Computed values

Formula	Symmetry	Case	Functional	Remark	Result
Zr2MgTi5Ru4	#74	far pair	OFR2	-	density of states within about 0.4 eV of the Fermi level 0.737 states/eV per atom
WO3	#129	-	DFT (PBEsol)	doubtful	hole mass (harmonic mean over directions) 1.650 m_e